DFT results

formula & symmetry & system & method & calculated direct band gap [eV] \\
\hline
rhombohedral Li$_{3}$AgCl$_{4}$ & R3m, rhombohedral & biaxial ε$_{∥}$ = -1%, (0001) plane & r2SCAN meta-GGA & 3.195 \\
rhombohedral ordered Mg$_{0.5}$Zn$_{0.5}$S$_{0.5}$Se$_{0.5}$ & R3m, rhombohedral & biaxial ε$_{∥}$ = +3%, (10-10) plane & HSEsol & 2.280 \\
ScWN3 & P21/m & - & HSE06 hybrid DFT & 2.069 \\
tetragonal LiYS$_{2}$ & I4$_{1}$/amd, tetragonal & - & mBEEF & 2.783 \\
tetragonal GaAl$_{2}$P$_{3}$ & I-4m2, tetragonal & - & HSE06 hybrid DFT & 2.615 \\
monoclinic Tl$_{2}$PbI$_{4}$ & C2/m, monoclinic & - & MN12-SX & 2.875 \\
rhombohedral Sr$_{4}$SnTe$_{5}$ & R-3m, rhombohedral & - & PBEsol0 & 2.553 \\
rhombohedral CdScAsSe & R3m, rhombohedral & - & DFT-LDA & 1.780 \\
cubic perovskite strontium metasilicate & - & under uniaxial strain of -1.6% in the [110] direction & HSE06 hybrid DFT & 5.424 \\
half-Heusler TiIrAs & - & at a pressure of 8 GPa & DD-r2SCANH & 1.874 \\
tetragonal K$_{2}$ZrBr$_{5}$I & I4mm, tetragonal & - & evGW@r2SCAN & 5.675 \\
triclinic tungsten thiotetrachloride (WSCl$_{4}$) & P-1, triclinic & - & HSE06+D3(BJ) & 2.784 \\
orthorhombic FrPtH & Cmcm, orthorhombic & - & B1WC & 1.434 \\
monoclinic Al$_{2}$GaB$_{2}$P$_{5}$ & Cm, monoclinic & - & HSE06 hybrid DFT & 1.158 \\
orthorhombic In$_{3}$BP$_{4}$ & Pmm2, orthorhombic & with the lattice vectors of Ga$_{3}$BP$_{4}$ & HISS+SOC & 1.053 \\
orthorhombic ordered Mg$_{0.5}$Zn$_{0.5}$S & Pmc2$_{1}$, orthorhombic & - & DSH & 4.618 \\
monoclinic ordered Lu$_{2}$Se$_{2.5}$S$_{0.5}$ & Pm, monoclinic & - & HSE06 hybrid DFT & 2.402 \\
rhombohedral CsAcSeTe & R3m, rhombohedral & - & DFT (PBEsol) & 2.120 \\
trigonal CdZn$_{2}$Se$_{3}$ & P3m1, trigonal & - & GW (G₀W₀@r2SCAN) & 1.959 \\
LiMgAuSe2 & Pccm & - & r2SCAN meta-GGA & 2.869 \\
orthorhombic Y$_{2}$S$_{2}$Se & Immm, orthorhombic & with the lattice vectors of Sc$_{2}$S$_{2}$Se & r2SCAN meta-GGA & 2.179 \\
SnC & P42/mnm & - & HSE06 hybrid DFT & 1.917 \\
rhombohedral Pb$_{3}$Bi$_{2}$S$_{6}$ & R-3m, rhombohedral & - & HSE06 hybrid DFT & 1.150 \\
Na6OPo2 & P-3m1 & - & DD-r2SCANH & 2.353 \\